HSE predicts that the (10-10) surface of Y2NO (space group R-3m) (9.8 Å film) (remark: doubtful: it includes the strain energy of another functional's geometry) has a surface energy σ of 1.7 J/m².
r²SCAN predicts that the (0 0 1) Au<sub>4</sub>Cu<sub>2</sub>Zn<sub>3</sub> surface (space group C2/m) (17.7 Å thick layer) has a surface energy σ of 0.9 J/m².
GGA-PBEsol predicts that the (0001) surface of D024 ZrPt3 (space group P63/mmc) (6.9 Å film) has a surface energy σ of 2.1 J/m².
HSE gives the (1 1 0) MgZr<sub>5</sub>Zn<sub>4</sub> surface (space group P4/mmm) (9.4 Å thick layer) (remark: doubtful: it includes the strain energy of another functional's geometry) a surface energy σ of 1.7 J/m².